{"compound": "SrCuBi2", "space_group": "I4/mmm", "method": "r2SCAN+rVV10", "theoretical energy gap including spin-orbit interaction [eV]": 0.00}